{"formula": "SnGe₇", "sg": "Cm", "case": "(001) biaxial strain, ε = -2%", "xc": "DFT (PBE)", "density of states within about 0.2 eV of the Fermi energy [states/eV per atom]": 0.042, "strain energy E_s [meV atom⁻¹]": 7.330, "mean in-plane normal stress in the tension-positive convention [GPa]": -2.370}
{"formula": "Zn2SbBr", "sg": "P3m1", "case": "+3% uniaxial strain along [1-100]", "xc": "vdW-DF-cx", "density of states within about 0.2 eV of the Fermi energy [states/eV per atom]": 0.119}
{"formula": "CoNiSi₄", "sg": "R3̄m", "case": "(0001) biaxial strain, ε = +2%", "xc": "r2SCAN meta-GGA", "density of states within about 0.2 eV of the Fermi energy [states/eV per atom]": 0.174, "strain energy E_s [meV atom⁻¹]": 11.77, "mean in-plane normal stress in the tension-positive convention [GPa]": 7.282}
{"formula": "CoAu2In3", "sg": "P3m1", "xc": "r2SCAN meta-GGA", "remark": "doubtful", "density of states within about 0.2 eV of the Fermi energy [states/eV per atom]": 0.409}
{"formula": "AgInOS", "sg": "P3m1", "case": "at 2 gigapascals", "xc": "PW91", "density of states within about 0.2 eV of the Fermi energy [states/eV per atom]": 0.421, "average band velocity magnitude at E_F [10⁵ m/s]": 2.734}
{"formula": "ZnReS₄", "sg": "P2/m", "case": "using the CrReS₄ cell parameters", "xc": "DFT (PBE)", "density of states within about 0.2 eV of the Fermi energy [states/eV per atom]": 0.326}
{"formula": "ZrMo₃C₂N₂", "sg": "P3̄m1", "case": "(112̄0) biaxial strain, ε = +1%", "xc": "DFT (PBEsol)", "density of states within about 0.2 eV of the Fermi energy [states/eV per atom]": 0.362, "strain energy E_s [meV atom⁻¹]": 4.065, "mean in-plane normal stress in the tension-positive convention [GPa]": 6.179}
{"formula": "ZrTa₄C₅", "sg": "C2/m", "case": "(001) biaxial strain, ε = +1.6%", "xc": "DFT (PBEsol)", "density of states within about 0.2 eV of the Fermi energy [states/eV per atom]": 0.294, "strain energy E_s [meV atom⁻¹]": 12.42, "mean in-plane normal stress in the tension-positive convention [GPa]": 10.67}
{"formula": "HfTiN₂", "sg": "P6̄m2", "case": "(112̄0) biaxial strain, ε = -2%", "xc": "DFT (PBEsol)", "density of states within about 0.2 eV of the Fermi energy [states/eV per atom]": 0.239, "strain energy E_s [meV atom⁻¹]": 17.39, "mean in-plane normal stress in the tension-positive convention [GPa]": -13.66}
{"formula": "elemental iron", "sg": "Im3̄m", "case": "(001) biaxial strain, ε = +0.8%", "xc": "r2SCAN meta-GGA", "density of states within about 0.2 eV of the Fermi energy [states/eV per atom]": 0.828, "average band velocity magnitude at E_F [10⁵ m/s]": 3.997, "spin polarisation of the electronic states near the Fermi level [%]": -20.47, "largest atomic spin magnetic moment [μB]": 2.490, "measured": "unstrained Fe (bcc, Im-3m): ordered moment = 2.22 μB (for Fe, polarised neutron diffraction)"}
{"formula": "Ge₂C", "sg": "P3̄m1", "xc": "DFT (PBE)", "density of states within about 0.2 eV of the Fermi energy [states/eV per atom]": 0.256}
{"formula": "Co₃PdB₂", "sg": "Fmm2", "case": "uniaxially strained by -3% along [001]", "xc": "RPBE", "density of states within about 0.2 eV of the Fermi energy [states/eV per atom]": 1.096, "spin polarisation of the electronic states near the Fermi level [%]": -58.04, "largest atomic spin magnetic moment [μB]": 1.082}
{"formula": "Zr₃Se₄Te₂", "case": "free-standing 2D crystal", "xc": "rev-vdW-DF2", "density of states within about 0.2 eV of the Fermi energy [states/eV per atom]": 0.198}
{"formula": "WReTe₄", "sg": "P6̄m2", "xc": "DFT (PBE)", "density of states within about 0.2 eV of the Fermi energy [states/eV per atom]": 0.584}
{"formula": "Al4Se3Te3", "sg": "P2/m", "case": "-0.5% biaxial strain in the (001) plane", "xc": "DFT-LDA", "density of states within about 0.2 eV of the Fermi energy [states/eV per atom]": 0.179}
{"formula": "KFe2As2", "sg": "I4/mmm", "case": "+0.5% uniaxial strain along [100]", "xc": "DFT (PBEsol)", "density of states within about 0.2 eV of the Fermi energy [states/eV per atom]": 0.853, "spin polarisation of the electronic states near the Fermi level [%]": -65.23, "largest atomic spin magnetic moment [μB]": 0.801, "strain energy E_s [meV atom⁻¹]": 0.077, "uniaxial stress (tension positive) [GPa]": 0.238}